DFT results

[transition-state theory on HSE06-D3(BJ)//r2SCAN+rVV10 with a ωB97M-V cluster correction] α-cristobalite SiO2(101) with 4.9 single silanols per nm², reaction O-H* + Al(OiPr)3 → O-Al(OiPr)2* + iPrOH (first ligand exchange), 1.63 nm² cell (remark: r2SCAN+rVV10 missed its lab check on barriers; the products lie above the transition state): log10 of the rate constant of crossing the barrier in s⁻¹ (from the adsorbed state, 100 °C) = 9.7, log10 of the rate constant of crossing the barrier in s⁻¹ (from the adsorbed state, 200 °C) = 10.3, log10 of the rate constant of crossing the barrier in s⁻¹ (from the adsorbed state, 300 °C) = 10.6, log10 of the rate constant of crossing the barrier in s⁻¹ (from the adsorbed state, 400 °C) = 10.9